Calculated properties

amorphous oxide of In and Zn in the atomic ratio 1:3, O atom (bonded to 4 Zn; 3.94 Å from the defect) at an O vacancy (charge +2; the missing O was bonded to 4 Zn; nearest metals Zn at 2.2 Å, Zn at 2.4 Å, Zn at 2.5 Å, Zn at 2.8 Å and Zn at 3.5 Å) by DFT-r2SCAN (remark: such values missed their lab check; a learned potential made the glass) -> ¹⁷O NMR quadrupolar coupling parameter C_Q -1.80 MHz, quadrupolar asymmetry 0.57
amorphous oxide of In and Ga in the atomic ratio 3:1, O atom (bonded to 4 In; 3.58 Å from the defect) at an O vacancy (charge +2; the missing O was bonded to 2 In and 1 Ga; nearest metals In at 2.3 Å, Ga at 2.3 Å, In at 2.4 Å, Ga at 3.2 Å and In at 3.4 Å) by HSE06 on r2SCAN geometries (remark: such values missed their lab check; a learned potential made the glass; includes a lasting rearrangement of the glass; the sign means little, as η is near 1) -> ¹⁷O NMR quadrupolar coupling parameter C_Q 2.04 MHz
amorphous phase of In-Ga-Zn-O with 1:4:1 cation stoichiometry, O atom (bonded to 3 Ga at 1.82 to 2.08 Å), defect-free, melt-quenched sample 3 by r2SCAN with semicore states (remark: such values missed their lab check; a learned potential made the glass) -> ¹⁷O NMR quadrupolar coupling parameter C_Q 6.30 MHz
amorphous phase of In-Ga-Zn-O with 1:3:6 cation stoichiometry, O atom (bonded to 2 Ga and 1 Zn; 2.86 Å from the defect) at an O vacancy holding one H (charge +1; as H on metal; the missing O was bonded to 1 Ga and 3 Zn; nearest metals Ga at 1.7 Å, Zn at 2.0 Å, Zn at 2.1 Å, Zn at 2.6 Å and Zn at 3.4 Å) by LAK on r2SCAN geometries (remark: such values missed their lab check; a learned potential made the glass) -> ¹⁷O NMR quadrupolar coupling parameter C_Q 3.95 MHz
amorphous Ga2O3, O atom (bonded to 3 Ga; 2.08 Å from the defect) at interstitial H (charge -1; as a hydroxyl; nearest metals Ga at 2.4 Å, Ga at 2.4 Å, Ga at 2.9 Å, Ga at 3.3 Å and Ga at 3.4 Å) by HSE06 on r2SCAN geometries (remark: such values missed their lab check; a learned potential made the glass; metals trap two of the electrons; includes a lasting rearrangement of the glass) -> ¹⁷O NMR quadrupolar coupling parameter C_Q 5.60 MHz
amorphous oxide of In and Zn in the atomic ratio 5:1, O atom (bonded to 4 In; 3.25 Å from the defect) at interstitial H (charge +1; as a hydroxyl; nearest metals In at 2.6 Å, In at 2.7 Å, In at 2.8 Å, In at 2.9 Å and In at 3.0 Å) by HSE06 on r2SCAN geometries (remark: such values missed their lab check; a learned potential made the glass) -> ¹⁷O NMR quadrupolar coupling parameter C_Q -3.34 MHz
amorphous oxide of Ga and Zn in the atomic ratio 5:1, O atom (bonded to 2 Ga at 1.77 Å), defect-free, melt-quenched sample 3 by LAK on r2SCAN geometries (remark: such values missed their lab check; a learned potential made the glass) -> ¹⁷O NMR quadrupolar coupling parameter C_Q 5.04 MHz
amorphous In-Zn oxide (In:Zn = 2:1), O atom (bonded to 3 In and 1 Zn at 2.16 to 2.32 Å), defect-free, quenched sample 6 by r2SCAN with semicore states (remark: such values missed their lab check; a learned potential made the glass) -> ¹⁷O NMR quadrupolar coupling parameter C_Q -2.86 MHz
amorphous oxide of In and Ga in the atomic ratio 2:1, O atom (bonded to 3 In and 1 Ga; 2.75 Å from the defect) at an O vacancy holding two H (charge 0; as two H on metals; the missing O was bonded to 4 In; nearest metals In at 2.2 Å, In at 2.2 Å, In at 2.3 Å, In at 2.4 Å and Ga at 3.7 Å) by LAK on r2SCAN geometries (remark: such values missed their lab check; a learned potential made the glass) -> ¹⁷O NMR quadrupolar coupling parameter C_Q -2.54 MHz
InGaZnO<sub>4</sub> quenched into the amorphous state at 3 K ps⁻¹, O atom (bonded to 2 Ga and 1 Zn at 1.86 to 1.96 Å), defect-free, melt-quenched sample 6 by LAK on r2SCAN geometries (remark: such values missed their lab check; a learned potential made the glass) -> ¹⁷O NMR quadrupolar coupling parameter C_Q 5.38 MHz
amorphous oxide of Ga and Zn in the atomic ratio 2:1, O atom (bonded to 1 Ga and 3 Zn; 3.44 Å from the defect) at interstitial H (charge -1; as a hydroxyl; nearest metals Ga at 2.4 Å, Zn at 2.5 Å, Zn at 3.1 Å, Ga at 3.1 Å and Zn at 3.2 Å) by LAK on r2SCAN geometries (remark: such values missed their lab check; a learned potential made the glass; it may ionize in a larger cell; metals trap two of the electrons) -> ¹⁷O NMR quadrupolar coupling parameter C_Q -2.25 MHz
amorphous In<sub>2</sub>O<sub>3</sub>, O atom (bonded to 3 In; 3.34 Å from the defect) at an O vacancy (charge 0; the missing O was bonded to 4 In; nearest metals In at 2.0 Å, In at 2.2 Å, In at 2.5 Å, In at 2.5 Å and In at 3.4 Å) by HSE06 on r2SCAN geometries (remark: such values missed their lab check; a learned potential made the glass; it may ionize in a larger cell) -> ¹⁷O NMR quadrupolar coupling parameter C_Q 5.77 MHz
amorphous oxide of Ga and Zn in the atomic ratio 1:1, O atom (bonded to 2 Ga and 2 Zn; 3.38 Å from the defect) at an O vacancy with one H 2.5 Å away (charge -1; as H on metal; the missing O was bonded to 1 Ga and 2 Zn; the metals nearest to the vacant site are Ga at 1.6 Å, Zn at 1.7 Å, Zn at 2.2 Å, Ga at 2.9 Å and Ga at 3.3 Å) by DFT-r2SCAN (remark: such values missed their lab check; a learned potential made the glass; metals trap two of the electrons) -> ¹⁷O NMR quadrupolar coupling parameter C_Q -4.34 MHz, quadrupolar asymmetry 0.53
amorphous oxide of Ga and Zn in the atomic ratio 1:2, O atom (bonded to 1 Ga and 2 Zn at 1.81 to 1.93 Å) (the higher in coupling of 2 such), defect-free, melt-quenched sample 7 by r2SCAN with semicore states (remark: such values missed their lab check; a learned potential made the glass) -> ¹⁷O NMR quadrupolar coupling parameter C_Q 4.91 MHz
amorphous phase of In-Ga-Zn-O with 5:1:6 cation stoichiometry, O atom (bonded to 3 In and 1 Zn; 3.84 Å from the defect) at interstitial H (charge +1; as a hydroxyl; nearest metals Ga at 2.4 Å, In at 2.6 Å, Zn at 2.9 Å, In at 3.1 Å and In at 3.2 Å) by DFT-r2SCAN (remark: such values missed their lab check; a learned potential made the glass) -> ¹⁷O NMR quadrupolar coupling parameter C_Q -3.22 MHz, quadrupolar asymmetry 0.86
amorphous phase of In-Ga-Zn-O with 3:1:1 cation stoichiometry, O atom (bonded to 3 In and 1 Ga at 1.89 to 2.35 Å), defect-free, melt-quenched sample 7 by LAK on r2SCAN geometries (remark: such values missed their lab check; a learned potential made the glass) -> ¹⁷O NMR quadrupolar coupling parameter C_Q -1.90 MHz
amorphous oxide of In and Zn in the atomic ratio 1:2, O atom (bonded to 1 In and 3 Zn; 3.52 Å from the defect) at an O vacancy holding one H (charge -1; as H on metal; the missing O was bonded to 2 In and 2 Zn; nearest metals Zn at 1.9 Å, In at 2.1 Å, Zn at 2.4 Å, In at 2.5 Å and Zn at 2.9 Å) by LAK on r2SCAN geometries (remark: such values missed their lab check; a learned potential made the glass; it may ionize in a larger cell; metals trap two of the electrons, and in HSE06 such forms are almost never as stable as charge +1; includes a lasting rearrangement of the glass) -> ¹⁷O NMR quadrupolar coupling parameter C_Q -1.69 MHz
amorphous phase of In-Ga-Zn-O with 10:1:1 cation stoichiometry, O atom (bonded to 2 In and 1 Ga; 2.87 Å from the defect) at an O vacancy holding one H (charge +1; as H on metal; the missing O was bonded to 2 Ga and 1 Zn; nearest metals Ga at 1.8 Å, Zn at 1.9 Å, Ga at 2.8 Å, Ga at 3.2 Å and In at 3.5 Å) by DFT-r2SCAN (remark: such values missed their lab check; a learned potential made the glass) -> ¹⁷O NMR quadrupolar coupling parameter C_Q 4.78 MHz, quadrupolar asymmetry 0.30
amorphous oxide of In and Ga in the atomic ratio 1:2, O atom (bonded to 3 Ga; 2.62 Å from the defect) at interstitial H (charge -1; as a hydroxyl; nearest metals Ga at 2.4 Å, Ga at 2.6 Å, In at 2.6 Å, Ga at 2.7 Å and In at 3.0 Å) by HSE06 on r2SCAN geometries (remark: such values missed their lab check; a learned potential made the glass; metals trap two of the electrons, and in HSE06 such forms are almost never as stable as charge +1) -> ¹⁷O NMR quadrupolar coupling parameter C_Q 6.66 MHz
amorphous In-Ga-Zn oxide (In:Ga:Zn = 4:1:1), O atom (bonded to 2 In and 1 Ga; 2.68 Å from the defect) at interstitial H (charge -1; as H on metal; nearest metals Ga at 1.6 Å, Zn at 1.8 Å, In at 2.5 Å, Zn at 2.7 Å and Ga at 3.1 Å) by DFT-r2SCAN (remark: such values missed their lab check; a learned potential made the glass; usually not the lowest form at this charge; includes a lasting rearrangement of the glass) -> ¹⁷O NMR quadrupolar coupling parameter C_Q 5.69 MHz, quadrupolar asymmetry 0.39
amorphous oxide of In and Ga in the atomic ratio 1:1, O atom (bonded to 1 In and 2 Ga at 1.81 to 2.10 Å), defect-free, melt-quenched sample 6 by r2SCAN with semicore states (remark: such values missed their lab check; a learned potential made the glass) -> ¹⁷O NMR quadrupolar coupling parameter C_Q 5.14 MHz
amorphous phase of In-Ga-Zn-O with 2:1:3 cation stoichiometry, O atom (bonded to 2 Ga and 2 Zn; 2.51 Å from the defect) at an O vacancy holding one H (charge -1; as H on metal; the missing O was bonded to 1 In, 1 Ga and 1 Zn; nearest metals Zn at 1.7 Å, Ga at 1.7 Å, In at 2.3 Å, In at 2.8 Å and Zn at 3.2 Å) by HSE06 on r2SCAN geometries (remark: such values missed their lab check; a learned potential made the glass; it may ionize in a larger cell; metals trap two of the electrons, and in HSE06 such forms are almost never as stable as charge +1) -> ¹⁷O NMR quadrupolar coupling parameter C_Q 1.39 MHz
amorphous In-Ga-Zn oxide (In:Ga:Zn = 2:3:1), O atom (bonded to 2 Ga and 2 Zn; 3.60 Å from the defect) at interstitial H (charge -1; as H on metal; nearest metals Ga at 1.9 Å, Ga at 2.0 Å, In at 2.0 Å, Zn at 2.6 Å and In at 3.3 Å) by DFT-r2SCAN (remark: such values missed their lab check; a learned potential made the glass; usually not the lowest form at this charge) -> ¹⁷O NMR quadrupolar coupling parameter C_Q 1.60 MHz, quadrupolar asymmetry 0.77
amorphous oxide of In and Zn in the atomic ratio 1:1, O atom (bonded to 3 In and 1 Zn; 3.74 Å from the defect) at interstitial H (charge +1; as a hydroxyl; nearest metals Zn at 2.2 Å, In at 2.6 Å, In at 2.7 Å, In at 2.7 Å and In at 2.9 Å) by LAK on r2SCAN geometries (remark: such values missed their lab check; a learned potential made the glass) -> ¹⁷O NMR quadrupolar coupling parameter C_Q -2.90 MHz